DFT results

gaseous S(OtBu)2 (name: bis(tert-butoxo)sulfur) was studied in ωB97M-V//ωB97X-D3(BJ), where its sulfur 3p content of the orbital vacated by vertical electron removal equals 73 %, its oxygen 2p content of the orbital vacated by vertical electron removal equals 16 %, its carbon 2p content of the orbital vacated by vertical electron removal equals 6 % and its RMS radius of the orbital vacated by vertical ionization equals 1.6 Å.